α-cristobalite SiO2(101) with 4.9 Cl per nm², 1.63 nm² cell / r²SCAN+rVV10 / highest occupied level of the slab (relative to vacuum) -8.57 eV / lowest unoccupied level of the slab (relative to vacuum) -1.79 eV